Computed values

1. the gas-phase oxidative addition RhCl3 + Cl2 → RhCl5: transition-state theory with Eckart tunneling on ωB97M-V//ωB97X-D3(BJ) (remark: this method missed its lab check on rates; a ground state's spin is unsure; part of the path wasn't followed, so the barrier may be higher; needs a change of spin, so may be far slower; another path, which needs no crossing of spins, may set the rate; may be far slower at low pressure) log10(k∞/cm³ molecule⁻¹ s⁻¹) at 100 °C on the triplet surface -20.2, log10(k∞/cm³ molecule⁻¹ s⁻¹) at 200 °C on the triplet surface -18.7, log10(k∞/cm³ molecule⁻¹ s⁻¹) at 300 °C on the triplet surface -17.7, log10(k∞/cm³ molecule⁻¹ s⁻¹) at 400 °C on the triplet surface -17.0
2. exchange reaction SiF4(g) + SiH(CH3)3(g) → SiHF3(g) + SiF(CH3)3(g): transition-state theory with Eckart tunneling on PBE0-D3(BJ)//ωB97X-D3(BJ) (remark: not checked against measurements) log₁₀[k∞(100 °C)/(cm³ molec⁻¹ s⁻¹)] -33.5, log₁₀[k∞(200 °C)/(cm³ molec⁻¹ s⁻¹)] -29.4, log₁₀[k∞(300 °C)/(cm³ molec⁻¹ s⁻¹)] -26.7, log₁₀[k∞(400 °C)/(cm³ molec⁻¹ s⁻¹)] -24.8
3. RuF5 + HN(CH3)2 → Ru(N(CH3)2)F4 + HF (protonolysis, gas phase): transition-state theory with Eckart tunneling on PBE0-D3(BJ)//ωB97X-D3(BJ) (remark: the same calculation in ωB97M-V missed its lab check on rates; in ωB97M-V at 300 °C it's limited by collisions, so only an upper bound; needs a change of spin, so may be far slower; overstated, as the saddle lies below the reactants) log10 k_inf (quartet channel, T = 100 °C, k_inf in cm3 molecule-1 s-1) -9.4, log10 k_inf (quartet channel, T = 200 °C, k_inf in cm3 molecule-1 s-1) -9.4, log10 k_inf (quartet channel, T = 300 °C, k_inf in cm3 molecule-1 s-1) -9.3, log10 k_inf (quartet channel, T = 400 °C, k_inf in cm3 molecule-1 s-1) -9.3
4. exchange reaction Mo(CH2CHCH2)4(g) + SiH2Cl2(g) → Mo(CH2CHCH2)3Cl(g) + SiH2ClCH2CHCH2(g): transition-state theory with Eckart tunneling on PBE0-D3(BJ)//ωB97X-D3(BJ) (remark: not checked against measurements; part of the path wasn't followed, so the barrier may be higher) log₁₀[k∞(100 °C)/(cm³ molec⁻¹ s⁻¹)] -29.7, log₁₀[k∞(200 °C)/(cm³ molec⁻¹ s⁻¹)] -26.5, log₁₀[k∞(300 °C)/(cm³ molec⁻¹ s⁻¹)] -24.4, log₁₀[k∞(400 °C)/(cm³ molec⁻¹ s⁻¹)] -22.9
5. gas-phase reaction Ti(OH)F3 + H2O → Ti(OH)2F2 + HF: transition-state theory with Eckart tunneling on PBE0-D3(BJ)//ωB97X-D3(BJ) (remark: the same calculation in ωB97M-V missed its lab check on rates) log₁₀[k∞(100 °C)/(cm³ molec⁻¹ s⁻¹)] -19.0, log₁₀[k∞(200 °C)/(cm³ molec⁻¹ s⁻¹)] -17.9, log₁₀[k∞(300 °C)/(cm³ molec⁻¹ s⁻¹)] -17.2, log₁₀[k∞(400 °C)/(cm³ molec⁻¹ s⁻¹)] -16.7
6. silylation channel of the gas-phase SiH2I2 + SiHCl3 reaction leading to SiHI2SiCl3 + H2: transition-state theory with Eckart tunneling on CCSD(T)//ωB97X-D3(BJ) (remark: not checked against measurements; its basis overbinds saddles with such heavy atoms, so the barrier is probably too low) log₁₀[k∞(100 °C)/(cm³ molec⁻¹ s⁻¹)] -53.6, log₁₀[k∞(200 °C)/(cm³ molec⁻¹ s⁻¹)] -45.5, log₁₀[k∞(300 °C)/(cm³ molec⁻¹ s⁻¹)] -40.1, log₁₀[k∞(400 °C)/(cm³ molec⁻¹ s⁻¹)] -36.3
7. oxygen atom transfer between Pt(CH3)2(CO)2 and N2O to give PtO(CH3)2(CO)2 and N2 in the gas phase: transition-state theory with Eckart tunneling on CCSD(T)//ωB97X-D3(BJ) (remark: the same calculation in ωB97M-V missed its lab check on rates; a far lower saddle may exist; its basis overbinds saddles with such heavy atoms, so the barrier is probably too low) log₁₀[k∞(100 °C)/(cm³ molec⁻¹ s⁻¹)] -41.1, log₁₀[k∞(200 °C)/(cm³ molec⁻¹ s⁻¹)] -35.1, log₁₀[k∞(300 °C)/(cm³ molec⁻¹ s⁻¹)] -31.1, log₁₀[k∞(400 °C)/(cm³ molec⁻¹ s⁻¹)] -28.3
8. the gas-phase ligand exchange Ti(CH3)CpCl2 + Al(CH3)3 → Ti(CH3)2CpCl + Al(CH3)2Cl: transition-state theory with Eckart tunneling on ωB97M-V//ωB97X-D3(BJ) (remark: not checked against measurements; overstated, as the saddle lies below the reactants) log₁₀[k∞(100 °C)/(cm³ molec⁻¹ s⁻¹)] -15.9, log₁₀[k∞(200 °C)/(cm³ molec⁻¹ s⁻¹)] -15.8, log₁₀[k∞(300 °C)/(cm³ molec⁻¹ s⁻¹)] -15.8, log₁₀[k∞(400 °C)/(cm³ molec⁻¹ s⁻¹)] -15.7
9. gas-phase oxidative addition Cu(hfac) + CH3CH2I → Cu(C2H5)(hfac)I, hfac: hexafluoroacetylacetonate: transition-state theory with Eckart tunneling on PW6B95-D3(BJ)//ωB97X-D3(BJ) (remark: the same calculation in ωB97M-V missed its lab check on rates; overstated, as the saddle lies below the reactants; may be far slower at low pressure; backside and radical paths weren't searched) log₁₀[k∞(100 °C)/(cm³ molec⁻¹ s⁻¹)] -9.9, log₁₀[k∞(200 °C)/(cm³ molec⁻¹ s⁻¹)] -10.7, log₁₀[k∞(300 °C)/(cm³ molec⁻¹ s⁻¹)] -11.5, log₁₀[k∞(400 °C)/(cm³ molec⁻¹ s⁻¹)] -12.0
10. gas-phase reaction Ta(OH)2F3 + H2O → Ta(OH)3F2 + HF: transition-state theory with Eckart tunneling on PW6B95-D3(BJ)//ωB97X-D3(BJ) (remark: the same calculation in ωB97M-V missed its lab check on rates) log₁₀[k∞(100 °C)/(cm³ molec⁻¹ s⁻¹)] -15.7, log₁₀[k∞(200 °C)/(cm³ molec⁻¹ s⁻¹)] -15.0, log₁₀[k∞(300 °C)/(cm³ molec⁻¹ s⁻¹)] -14.5, log₁₀[k∞(400 °C)/(cm³ molec⁻¹ s⁻¹)] -14.2
11. gas-phase protolysis Ti(N(CH3)2)2Cl2 + HI → Ti(N(CH3)2)2ClI + HCl: transition-state theory with Eckart tunneling on ωB97M-V//ωB97X-D3(BJ) (remark: this method missed its lab check on rates) log₁₀[k∞(100 °C)/(cm³ molec⁻¹ s⁻¹)] -21.0, log₁₀[k∞(200 °C)/(cm³ molec⁻¹ s⁻¹)] -19.5, log₁₀[k∞(300 °C)/(cm³ molec⁻¹ s⁻¹)] -18.5, log₁₀[k∞(400 °C)/(cm³ molec⁻¹ s⁻¹)] -17.8
12. the gas-phase addition RuOF4 + N2H4 → Ru(NH2NH)(OH)F4: transition-state theory with Eckart tunneling on r2SCAN-D4//ωB97X-D3(BJ) (remark: not checked against measurements; needs a change of spin, so may be far slower; another path, which needs no crossing of spins, may set the rate; overstated, as the saddle lies below the reactants; may be far slower at low pressure) log10(k∞/cm³ molecule⁻¹ s⁻¹) at 100 °C on the triplet surface -13.0, log10(k∞/cm³ molecule⁻¹ s⁻¹) at 200 °C on the triplet surface -12.9, log10(k∞/cm³ molecule⁻¹ s⁻¹) at 300 °C on the triplet surface -12.8, log10(k∞/cm³ molecule⁻¹ s⁻¹) at 400 °C on the triplet surface -12.6
13. the gas-phase protolysis Nb(CH3)3Cl2 + HCOOH → Nb(HCOO)(CH3)2Cl2 + CH4: transition-state theory with Eckart tunneling on CCSD(T)//ωB97X-D3(BJ) (remark: the same calculation in ωB97M-V missed its lab check on rates; its basis overbinds saddles with such heavy atoms, so the barrier is probably too low) log₁₀[k∞(100 °C)/(cm³ molec⁻¹ s⁻¹)] -17.2, log₁₀[k∞(200 °C)/(cm³ molec⁻¹ s⁻¹)] -16.8, log₁₀[k∞(300 °C)/(cm³ molec⁻¹ s⁻¹)] -16.5, log₁₀[k∞(400 °C)/(cm³ molec⁻¹ s⁻¹)] -16.3
14. the gas-phase ligand exchange SiH(N(CH3)2)3 + BH3 → SiH2(N(CH3)2)2 + BH2N(CH3)2: transition-state theory with Eckart tunneling on PBE0-D3(BJ)//ωB97X-D3(BJ) (remark: not checked against measurements; overstated, as the saddle lies below the reactants) log₁₀[k∞(100 °C)/(cm³ molec⁻¹ s⁻¹)] -9.2, log₁₀[k∞(200 °C)/(cm³ molec⁻¹ s⁻¹)] -9.2, log₁₀[k∞(300 °C)/(cm³ molec⁻¹ s⁻¹)] -9.6, log₁₀[k∞(400 °C)/(cm³ molec⁻¹ s⁻¹)] -10.1
15. exchange reaction Al(CH3)2Cl(g) + SnCl4(g) → Al(CH3)Cl2(g) + Sn(CH3)Cl3(g): transition-state theory with Eckart tunneling on PBE0-D3(BJ)//ωB97X-D3(BJ) (remark: not checked against measurements; overstated, as the saddle lies below the reactants) log₁₀[k∞(100 °C)/(cm³ molec⁻¹ s⁻¹)] -14.6, log₁₀[k∞(200 °C)/(cm³ molec⁻¹ s⁻¹)] -14.7, log₁₀[k∞(300 °C)/(cm³ molec⁻¹ s⁻¹)] -14.8, log₁₀[k∞(400 °C)/(cm³ molec⁻¹ s⁻¹)] -14.8
16. gas-phase protonolysis CrO2Cl2 + HN(CH3)2 → CrO2(N(CH3)2)Cl + HCl: transition-state theory with Eckart tunneling on PBE0-D3(BJ)//ωB97X-D3(BJ) (remark: the same calculation in ωB97M-V missed its lab check on rates) log₁₀[k∞(100 °C)/(cm³ molec⁻¹ s⁻¹)] -17.7, log₁₀[k∞(200 °C)/(cm³ molec⁻¹ s⁻¹)] -17.0, log₁₀[k∞(300 °C)/(cm³ molec⁻¹ s⁻¹)] -16.5, log₁₀[k∞(400 °C)/(cm³ molec⁻¹ s⁻¹)] -16.2
17. gas-phase reaction Nb(CH3)3Cl2 + HCOOH → Nb(HCOO)(CH3)3Cl + HCl: transition-state theory with Eckart tunneling on PBE0-D3(BJ)//ωB97X-D3(BJ) (remark: the same calculation in ωB97M-V missed its lab check on rates) log₁₀[k∞(100 °C)/(cm³ molec⁻¹ s⁻¹)] -16.3, log₁₀[k∞(200 °C)/(cm³ molec⁻¹ s⁻¹)] -16.0, log₁₀[k∞(300 °C)/(cm³ molec⁻¹ s⁻¹)] -15.8, log₁₀[k∞(400 °C)/(cm³ molec⁻¹ s⁻¹)] -15.5
18. the gas-phase protolysis MoH2(EtCp)2 + HI → MoH(EtCp)2I + H2: transition-state theory with Eckart tunneling on ωB97M-V//ωB97X-D3(BJ) (remark: this method missed its lab check on rates) log₁₀[k∞(100 °C)/(cm³ molec⁻¹ s⁻¹)] -23.8, log₁₀[k∞(200 °C)/(cm³ molec⁻¹ s⁻¹)] -21.6, log₁₀[k∞(300 °C)/(cm³ molec⁻¹ s⁻¹)] -20.2, log₁₀[k∞(400 °C)/(cm³ molec⁻¹ s⁻¹)] -19.1
19. the gas-phase protolysis BBr3 + H2O2 → BBr2OOH + HBr: transition-state theory with Eckart tunneling on CCSD(T)//ωB97X-D3(BJ) (remark: the same calculation in ωB97M-V missed its lab check on rates; its basis overbinds saddles with such heavy atoms, so the barrier is probably too low) log₁₀[k∞(100 °C)/(cm³ molec⁻¹ s⁻¹)] -19.8, log₁₀[k∞(200 °C)/(cm³ molec⁻¹ s⁻¹)] -18.6, log₁₀[k∞(300 °C)/(cm³ molec⁻¹ s⁻¹)] -17.8, log₁₀[k∞(400 °C)/(cm³ molec⁻¹ s⁻¹)] -17.1
20. exchange reaction BBr(CH3)2(g) + Al(CH3)3(g) → B(CH3)3(g) + Al(CH3)2Br(g): transition-state theory with Eckart tunneling on CCSD(T)//ωB97X-D3(BJ) (remark: not checked against measurements; overstated, as the saddle lies below the reactants; its basis overbinds saddles with such heavy atoms, so the barrier is probably too low) log₁₀[k∞(100 °C)/(cm³ molec⁻¹ s⁻¹)] -13.4, log₁₀[k∞(200 °C)/(cm³ molec⁻¹ s⁻¹)] -13.7, log₁₀[k∞(300 °C)/(cm³ molec⁻¹ s⁻¹)] -13.9, log₁₀[k∞(400 °C)/(cm³ molec⁻¹ s⁻¹)] -14.0
21. exchange reaction RuH3(O)F(g) + SiH4(g) → RuH4(O)(g) + SiH3F(g): transition-state theory with Eckart tunneling on CCSD(T)//ωB97X-D3(BJ) (remark: not checked against measurements; a species has a lower, rearranged form; its basis overbinds saddles with such heavy atoms, so the barrier is probably too low) log₁₀[k∞(100 °C)/(cm³ molec⁻¹ s⁻¹)] -14.0, log₁₀[k∞(200 °C)/(cm³ molec⁻¹ s⁻¹)] -13.8, log₁₀[k∞(300 °C)/(cm³ molec⁻¹ s⁻¹)] -13.7, log₁₀[k∞(400 °C)/(cm³ molec⁻¹ s⁻¹)] -13.6
22. the gas-phase protolysis MoH2Cp2 + (CH3)3CNH2 → MoH((CH3)3CNH)Cp2 + H2: transition-state theory with Eckart tunneling on r2SCAN-D4//ωB97X-D3(BJ) (remark: the same calculation in ωB97M-V missed its lab check on rates) log₁₀[k∞(100 °C)/(cm³ molec⁻¹ s⁻¹)] -52.8, log₁₀[k∞(200 °C)/(cm³ molec⁻¹ s⁻¹)] -44.9, log₁₀[k∞(300 °C)/(cm³ molec⁻¹ s⁻¹)] -39.7, log₁₀[k∞(400 °C)/(cm³ molec⁻¹ s⁻¹)] -36.0
23. Sn(CH2)(CH3)3 + CHF3 abstraction channel of the gas-phase Sn(CH3)4 + CF3 reaction: transition-state theory with Eckart tunneling on ωB97M-V//ωB97X-D3(BJ) log₁₀[k∞(100 °C)/(cm³ molec⁻¹ s⁻¹)] -17.3, log₁₀[k∞(200 °C)/(cm³ molec⁻¹ s⁻¹)] -16.6, log₁₀[k∞(300 °C)/(cm³ molec⁻¹ s⁻¹)] -16.1, log₁₀[k∞(400 °C)/(cm³ molec⁻¹ s⁻¹)] -15.7
24. exchange reaction PtF6(g) + BCl3(g) → PtClF5(g) + BCl2F(g): transition-state theory with Eckart tunneling on PW6B95-D3(BJ)//ωB97X-D3(BJ) (remark: not checked against measurements; in ωB97M-V at 300 °C it's limited by collisions, so only an upper bound; overstated, as the saddle lies below the reactants; strong spin-orbit coupling is left out) log₁₀[k∞(100 °C)/(cm³ molec⁻¹ s⁻¹)] -9.6, log₁₀[k∞(200 °C)/(cm³ molec⁻¹ s⁻¹)] -9.6, log₁₀[k∞(300 °C)/(cm³ molec⁻¹ s⁻¹)] -9.5, log₁₀[k∞(400 °C)/(cm³ molec⁻¹ s⁻¹)] -9.5
25. Sn(CH2)(CH3)3 + OH abstraction channel of the gas-phase O + Sn(CH3)4 reaction: transition-state theory with Eckart tunneling on PW6B95-D3(BJ)//ωB97X-D3(BJ) log₁₀[k∞(100 °C)/(cm³ molec⁻¹ s⁻¹)] -12.1, log₁₀[k∞(200 °C)/(cm³ molec⁻¹ s⁻¹)] -11.9, log₁₀[k∞(300 °C)/(cm³ molec⁻¹ s⁻¹)] -11.8, log₁₀[k∞(400 °C)/(cm³ molec⁻¹ s⁻¹)] -11.6
26. gas-phase reaction SiH3N(CH3)2 + (CH3)3CNH2 → SiH3NHC(CH3)3 + HN(CH3)2: transition-state theory with Eckart tunneling on PBE0-D3(BJ)//ωB97X-D3(BJ) (remark: the same calculation in ωB97M-V missed its lab check on rates) log₁₀[k∞(100 °C)/(cm³ molec⁻¹ s⁻¹)] -28.5, log₁₀[k∞(200 °C)/(cm³ molec⁻¹ s⁻¹)] -25.9, log₁₀[k∞(300 °C)/(cm³ molec⁻¹ s⁻¹)] -24.2, log₁₀[k∞(400 °C)/(cm³ molec⁻¹ s⁻¹)] -22.9
27. the gas-phase protolysis TaH3Cp2 + HCOOH → TaH3(HCOO)Cp + CpH: transition-state theory with Eckart tunneling on r2SCAN-D4//ωB97X-D3(BJ) (remark: the same calculation in ωB97M-V missed its lab check on rates; part of the path wasn't followed, so the barrier may be higher) log₁₀[k∞(100 °C)/(cm³ molec⁻¹ s⁻¹)] -31.6, log₁₀[k∞(200 °C)/(cm³ molec⁻¹ s⁻¹)] -27.9, log₁₀[k∞(300 °C)/(cm³ molec⁻¹ s⁻¹)] -25.4, log₁₀[k∞(400 °C)/(cm³ molec⁻¹ s⁻¹)] -23.6
28. gas-phase reaction MoO2Br2 + CH3SH → MoO2(CH3S)Br + HBr: transition-state theory with Eckart tunneling on PW6B95-D3(BJ)//ωB97X-D3(BJ) (remark: the same calculation in ωB97M-V missed its lab check on rates) log₁₀[k∞(100 °C)/(cm³ molec⁻¹ s⁻¹)] -22.8, log₁₀[k∞(200 °C)/(cm³ molec⁻¹ s⁻¹)] -21.0, log₁₀[k∞(300 °C)/(cm³ molec⁻¹ s⁻¹)] -19.9, log₁₀[k∞(400 °C)/(cm³ molec⁻¹ s⁻¹)] -19.0
29. gas-phase reaction RuHCl3 + H2 → RuH2Cl2 + HCl: transition-state theory with Eckart tunneling on ωB97M-V//ωB97X-D3(BJ) (remark: this method missed its lab check on rates; a ground state's spin is unsure; needs a change of spin, so may be far slower; a path in another spin may be far faster) base-10 logarithm of the bimolecular rate constant in cm³ molecule⁻¹ s⁻¹ for the singlet path at 100 °C in the high-pressure limit -19.9, base-10 logarithm of the bimolecular rate constant in cm³ molecule⁻¹ s⁻¹ for the singlet path at 200 °C in the high-pressure limit -18.0, base-10 logarithm of the bimolecular rate constant in cm³ molecule⁻¹ s⁻¹ for the singlet path at 300 °C in the high-pressure limit -16.8, base-10 logarithm of the bimolecular rate constant in cm³ molecule⁻¹ s⁻¹ for the singlet path at 400 °C in the high-pressure limit -15.9
30. gas-phase reaction Zr(CH3O)Cl3 + CH3OH → Zr(CH3O)2Cl2 + HCl: transition-state theory with Eckart tunneling on PW6B95-D3(BJ)//ωB97X-D3(BJ) (remark: the same calculation in ωB97M-V missed its lab check on rates) log₁₀[k∞(100 °C)/(cm³ molec⁻¹ s⁻¹)] -15.8, log₁₀[k∞(200 °C)/(cm³ molec⁻¹ s⁻¹)] -15.4, log₁₀[k∞(300 °C)/(cm³ molec⁻¹ s⁻¹)] -15.1, log₁₀[k∞(400 °C)/(cm³ molec⁻¹ s⁻¹)] -14.9
31. exchange reaction TaBr5(g) + SiH(CH3)3(g) → TaHBr4(g) + SiBr(CH3)3(g): transition-state theory with Eckart tunneling on ωB97M-V//ωB97X-D3(BJ) (remark: not checked against measurements) log₁₀[k∞(100 °C)/(cm³ molec⁻¹ s⁻¹)] -20.8, log₁₀[k∞(200 °C)/(cm³ molec⁻¹ s⁻¹)] -19.6, log₁₀[k∞(300 °C)/(cm³ molec⁻¹ s⁻¹)] -18.8, log₁₀[k∞(400 °C)/(cm³ molec⁻¹ s⁻¹)] -18.2
32. Al(N(CH3)2)3(g) + CH3SH(g) → Al(N(CH3)2)2(CH3S)(g) + HN(CH3)2(g): transition-state theory with Eckart tunneling on PBE0-D3(BJ)//ωB97X-D3(BJ) (remark: the same calculation in ωB97M-V missed its lab check on rates; overstated, as the saddle lies below the reactants) log₁₀[k∞(100 °C)/(cm³ molec⁻¹ s⁻¹)] -10.3, log₁₀[k∞(200 °C)/(cm³ molec⁻¹ s⁻¹)] -11.1, log₁₀[k∞(300 °C)/(cm³ molec⁻¹ s⁻¹)] -11.7, log₁₀[k∞(400 °C)/(cm³ molec⁻¹ s⁻¹)] -12.0